## S3 Se1 V1 W1 (space group P3m1, No. 156)
vdW-DF-cx results
magnetization M: 0.11 Bohr magnetons per atom

## Nb1 O6 Pb2 Ti1 (space group P4/mmm, No. 123)
PBEsol results
magnetization M: 0.00 Bohr magnetons per atom

## iron(III) tantalate (FeTaO4) (space group I41md, No. 109)
r2SCAN results
magnetization M: 0.00 Bohr magnetons per atom

## B1 Fe1 Ni3 Y1 (space group P6/mmm, No. 191)
PBE results
magnetization M: 0.00 Bohr magnetons per atom

## Co1 Pd1 (space group P-6m2, No. 187), uniaxial strain ∥ [11-20]: -1.2%
LDA results
magnetization M: 1.08 Bohr magnetons per atom
expt.: unstrained Co1 Pd1 (phase not stated): saturation moment per atom = 1.16 μB

## alpha-iron, uniaxial strain ∥ [001]: -3.6%
WC results
magnetization M: 2.05 Bohr magnetons per atom
expt.: unstrained Fe (bcc, Im-3m): saturation moment per atom = 2.2 μB

## Au3 Co2 (space group R-3m, No. 166), constrained to the Co2Cu3 lattice
PBEsol results
magnetization M: 0.63 Bohr magnetons per atom

## Fe1 Ni1 Pd1 Pt1 (space group P2/m, No. 10), uniaxial strain ∥ [100]: +3%
PBE results
magnetization M: 1.14 Bohr magnetons per atom

## O6 Ru1 Sr2 Ti1 (space group I4/m, No. 87), biaxially strained by +2.4% in the (001) plane
PBEsol results
magnetization M: 0.18 Bohr magnetons per atom

## RbMgVF6 (space group Imma)
PBE+U results
magnetization M: 0.22 Bohr magnetons per atom

## Fe1 O3 V1 (space group R3, No. 146)
revPBE results
magnetization M: 0.00 Bohr magnetons per atom
expt.: Fe1 O3 V1 (phase not stated): saturation moment per atom = 0.03 μB (4.2 K, at 11 kG, weak net moment, vibrating coil magnetometer)

## Co2 Fe1 Mn1 Ni4 (space group P-4m2, No. 115)
PBEsol results
magnetization M: 1.34 Bohr magnetons per atom

## Ag3 Co3 Sn2 (space group R3m, No. 160), ferromagnetic
TPSS results
magnetization M: 0.35 Bohr magnetons per atom

## Co1 Cu1 Ti2 (space group P4/mmm, No. 123), biaxially strained by -0.5% in the (100) plane
LDA results
remark: doubtful
magnetization M: 0.00 Bohr magnetons per atom

## Ca1 O6 Ru2 Sr1 (space group Imm2, No. 44), uniaxial strain ∥ [100]: +1%
r2SCAN results
magnetization M: 0.40 Bohr magnetons per atom

## Bi1 Fe1 O6 Sr2 (space group Fm-3m, No. 225)
RPBE results
remark: not the ground state
magnetization M: 0.30 Bohr magnetons per atom